First-principles data

[r²SCAN+rVV10] Cr₂AlC(101̄0) on top of NaScO₂(0001) (remark: this method failed a lab check: work of separation): work of separation = 0.597 J/m2
[r²SCAN+rVV10] C2/m AlWO4(20-1) on F-43m InP(110): work of separation = 0.552 J/m2, closest atomic contact across the interface = 1.65 angstrom, interface dipole potential = 0.757 eV